CsTi2Sb2H in P4/mmm, No. 123
functional: PBEsol
energy of formation: -0.48 eV per atom

arsenous acid in P-3, No. 147
functional: r2SCAN+rVV10
energy of formation: -1.09 eV per atom

aluminum arsenate in Cmmm, No. 65
functional: PBE
energy of formation: -1.91 eV per atom
expt.: AlAsO4 (P3121): formation enthalpy = -1431.1 kJ/mol (298.15 K)

IrBeSi in Pnma, No. 62
functional: r2SCAN
energy of formation: -0.58 eV per atom